Calculated properties

[DFT-r2SCAN] orthorhombic TaNbC in #62: cell volume per atom = 13.9 Å3/atom
[DFT-r2SCAN] cubic Nd2Mn2O7(211) surface in #227: surface energy per unit area = 1.50 J/m²